Task: estimate the r2SCAN+rVV10 result for KTlCdCl4 (space group P21/m).
Answer: average volume per atom 29.9 Å³ per atom

Q: What does r2SCAN give for Na4CmO4 (space group C2/m)?
A: The average volume per atom is 15.0 Å³ per atom.